When a Ga atom (bonded to 4 O at 1.83 to 1.85 Å) in low-density amorphous structure of InGaZnO4 at 5.24 grams per cubic centimetre (pristine, quenched model 6) is calculated with r²SCAN with semicore states (remark: such values missed their lab check; a learned potential made the glass), the quadrupole coupling C_Q of ⁷¹Ga is -15.7 MHz. When gallium arsenide (space group F-43m) ((111)[11-2] shear at a constant hydrostatic pressure of 8 GPa, other stress components relaxed, stress and strain relative to the hydrostatic state) is calculated with r²SCAN (remark: on a k-mesh that may miss the band edges), the calculated band gap (at 0% shear strain) is 1.57 eV, the calculated band gap (at 1.4% shear strain) is 1.44 eV, the calculated band gap (at 3.5% shear strain) is 1.25 eV, the calculated band gap (at 7% shear strain) is 0.93 eV, the calculated band gap (at 10.5% shear strain) is 0.61 eV and the calculated band gap (at 14% shear strain) is 0.31 eV. We ran ωB97M-V//ωB97X-D3(BJ) on the formation of WHF4⁺ by gas-phase elimination of atomic H from the rearranged molecular ion WH2F4⁺ (remark: not checked against measurements) and found that its dissociation energy at 0 K is 2.30 eV. We ran r²SCAN on lithium- and silicon-codoped wurtzite GaN, with 4.17% and 8.33% of cation sites occupied, respectively (unstressed single-domain crystal, disorder represented by a single Ga42Si4Li2N48 quasirandom cell) (remark: the same calculation in r2SCAN+rVV10 missed its lab check) and found that its piezoelectric constant d33 is 2.5 pm/V, its piezoelectric constant d31 is -1.3 pm/V, its piezoelectric constant d15 is -2.8 pm/V and its piezoelectric constant d33,f of a clamped film (along c) is 1.90 pm/V. When an O atom (bonded to 3 Ga; 3.57 Å from the defect) at an O vacancy holding one H (charge -1; as H on metal; the missing O was bonded to 2 In and 1 Ga; nearest metals Ga at 1.8 Å, In at 2.2 Å, In at 2.2 Å, Ga at 3.4 Å and In at 3.5 Å) in amorphous In-Ga-Zn oxide (In:Ga:Zn = 2:3:1) is calculated with r²SCAN (remark: such values missed their lab check; a learned potential made the glass; it may ionize in a larger cell; metals trap two of the electrons, and in HSE06 such forms are almost never as stable as charge +1; includes a lasting rearrangement of the glass), the quadrupole coupling C_Q of ¹⁷O is 5.49 MHz and the field-gradient asymmetry η is 0.28. When Hf_Mo–H_ad complex in free-standing monolayer 2H-MoS2 is calculated with r²SCAN+rVV10 (remark: the same atoms are lower as another defect; a lower bound, as the guest's own compounds aren't counted; not checked against measurements), the formation energy when neutral (Mo-rich, with Hf from hcp Hf and H from H2 gas) is -0.20 eV and the formation energy when neutral (S-rich, with Hf from hcp Hf and H from H2 gas) is -2.98 eV. We ran r²SCAN + Boltzmann transport with electron-phonon scattering on Zr2NiP (zirconium nickel phosphide) (space group P2_1/m) (lattice parameters b < a < c) (remark: this method missed its lab check) and found that its phonon-limited resistivity at 295 K (from the conductivity's mean over directions) is 43.2 μΩ cm and its electron mean free path at 295 K, as ρλ over the phonon-limited resistivity is 3.98 nm. We ran transition-state theory on optB88-vdW//r²SCAN+rVV10 on tetrakis(tert-butoxo)hafnium adsorbed on a-Si3N4 with 4.3 NH2/nm² and 4.3 NH/nm² (cell footprint 2.33 nm²) (remark: not checked against measurements; one patch of a glass that a learned potential made; the slab has a lower form) and found that its Arrhenius activation energy of molecular desorption (250 °C) is 1.54 eV, its log10 of the rate constant of molecular desorption in s⁻¹ (150 °C) is 5.6, its log10 of the rate constant of molecular desorption in s⁻¹ (250 °C) is 9.2 and its log10 of the rate constant of molecular desorption in s⁻¹ (350 °C) is 11.6. We ran r²SCAN-D4//ωB97X-D3(BJ) on dissociative electron attachment to gas-phase H3PO3 yielding H⁻ and HOPHO2 (parent molecule: phosphonic acid) (remark: not checked against measurements) and found that its thermochemical threshold energy at 0 K is 3.80 eV. We ran r²SCAN+rVV10 on tetragonal (P42/nmc) ZrO2 with La on 6.25% of the cation sites and compensating vacancies on 1.56% of the O sites (clamped to the polar phase's (111) plane at +1% biaxial strain, in its own lowest orientation, one quasi-random Zr30La2O63 cell) (remark: not checked against measurements) and found that its calculated band gap (counting any defect levels) is 4.43 eV. When Li2Sb (lithium antimonide) (space group P-62c) (at the r2SCAN equilibrium geometry) is calculated with HSE06 + Boltzmann transport with a constant relaxation time (remark: the same calculation in r2SCAN missed its lab check on Hall coefficients for a constant mean free path; this method found a gap on its coarse mesh, which may be false; a component's sign depends on the scattering that is assumed; may not be converged; so anisotropic that a polycrystal's value can lie far from the mean), the ordinary weak-field Hall coefficient at 295 K (negative if electron-like) (field along a) is 10.6 ×10⁻¹⁰ m³/C, the ordinary weak-field Hall coefficient at 295 K (negative if electron-like) (field along c) is 34.8 ×10⁻¹⁰ m³/C and the ordinary weak-field Hall coefficient at 295 K (negative if electron-like) (averaged over directions) is 18.7 ×10⁻¹⁰ m³/C. We ran HSE06 on In on Hf's site next to a vacancy of O in monoclinic HfO2 (space group P21/c) (on the O site with 3 Hf neighbours at a mean 2.08 Å, net spin 0 μB at charge -1 and 1 μB at charge -2) (remark: the host also self-traps holes; such values missed their lab check) and found that its emission width at 0 K (hole capture at charge -2) is 0.49 eV. We ran a collision-limit estimate on CCSD(T)//PBE0-D3(BJ) on the gas-phase reaction TaCl2(OiPr)3 → TaCl2(OiPr)2 + OiPr (remark: not checked against measurements) and found that its log10 of an upper bound on the high-pressure rate constant in s⁻¹ (200 °C) is -28.7, its log10 of an upper bound on the high-pressure rate constant in s⁻¹ (300 °C) is -20.1 and its log10 of an upper bound on the high-pressure rate constant in s⁻¹ (400 °C) is -14.0. When a single Zn-for-Mo substitution 4.6 Å deep in the Si-terminated (10-11) slab of hexagonal MoSi2 is calculated with BEEF-vdW on rescaled rev-vdW-DF2 geometries (remark: the same calculation in rev-vdW-DF2 missed its lab check on pure metals), the substitution energy (Zn taken from solid Zn, Mo returned to solid Mo) is 3.46 eV. We ran optB88-vdW//rev-vdW-DF2 on Ta(CO)2 adsorbed on Si-terminated TaSi2(10-12) (remark: the same calculation in rev-vdW-DF2 missed its lab check) and found that its formation energy (against Ta(s), CH4(g), H2O(g) and H2(g)) is 2.66 eV. When the reaction Si-O + HBr → Si-Br + H-O of one molecule with one Si-O bond in porous organosilicate glass (SiCOH) with two methyl groups to three Si (modelled as Si27C18O45H54) (at one 1.61 Å bond picked as typical, with the attacked Si bonded to 4 O, and the leaving O to 2 Si at an angle of 143° to the bond) is calculated with r²SCAN on r²SCAN+rVV10 geometries (remark: not checked against measurements; the glass is a bond-switching model), the energy of the molecule beside the bond before it reacts (relative to the free gas and the empty glass) is -0.18 eV. When the gas-phase reaction Al(N(CH3)2)2(dmap) → Al(N(CH3)2)2 + dmap (dmap: 1-dimethylamino-2-propoxide) is calculated with a collision-limit estimate on ωB97M-V//PBE0-D3(BJ) with Lindemann falloff (remark: not checked against measurements), the log10 of an upper bound on the rate constant in s⁻¹ (300 °C, in 100 Pa of N2) is -31.3. We ran PBEsol (partly with r²SCAN force constants) + T-matrix and Boltzmann transport on Ti on B's site in BN (space group F-43m) (charge +1, no free-carrier scattering, 1e20 defects/cm³) (remark: the same calculation in r2SCAN missed its lab check on dopants that give free carriers; from a small supercell, whose images affect the defect strongly) and found that its lattice thermal conductivity at 300 K (with only the defect's mass change) is 412 W/(m K). When the reaction NH3* → NH2* + H* on Ir(111) precovered with 1.9 (EtCp) per nm² (1.61 nm² cell) is calculated with rev-vdW-DF2 (remark: this method missed its lab check on clean surfaces' barriers; the clean surface's cell may differ in width), the energy of the transition state less that on the clean surface, both relative to the gas is 0.27 eV. We ran LAK on r²SCAN geometries on an O atom (bonded to 1 In, 1 Ga and 2 Zn at 1.85 to 2.24 Å) in amorphous indium gallium zinc oxide with an atomic ratio of In:Ga:Zn = 1:3:6 (pristine, quenched model 2) (remark: such values missed their lab check; a learned potential made the glass) and found that its quadrupole coupling C_Q of ¹⁷O is -1.98 MHz. We ran RPBE on P incorporated on the Pt sublattice in platinum silicide (space group Pnma) (remark: not checked against measurements; the crystal distorts easily, so it may depend on the cell) and found that its formation energy relative to that of P's most stable site (extreme Pt-rich limit, where a native defect costs no energy) is 1.10 eV, its formation energy relative to that of P's most stable site (extreme Si-rich limit, where a native defect costs no energy) is 0.00 eV and its formation energy relative to that of P's most stable site (chemical potentials midway between their two extremes) is 0.52 eV. When the reaction Ga(SCH3)2* + F* → Ga vacancy + GaF(SCH3)2(g) at a top Ga atom (originally bonded to 3 F and 2 O) on fluorinated β-Ga2O3 (010) surface with an F coverage of 11.6 nm⁻² (simulation cell with a 1.37 nm² cross-section parallel to the surface) is calculated with ωB97M-V//r²SCAN+rVV10 (remark: not checked against measurements; a state may be metastable; the surface is metastable, as it has a lower form), the desorption energy of the etch product is 5.51 eV. When SiF3 surface species on a NiSi2(111) slab with silicon termination is calculated with rev-vdW-DF2, the net Bader charge on the adsorbate is -0.28 e, the work function change on adsorption (one adsorbate per 1.15 nm²) is 0.47 eV and the highest harmonic wavenumber of the adsorbate is 899 cm-1. We ran optB88-vdW//rev-vdW-DF2 on RhCl(PF3)2* → RhCl(PF3)* + PF3* on Rh(111) (remark: the same calculation in rev-vdW-DF2 missed its lab check; it probably has a faster way to split) and found that its activation barrier from the adsorbed reactant is 0.13 eV and its energy of the transition state relative to the gas-phase reactant is -3.27 eV.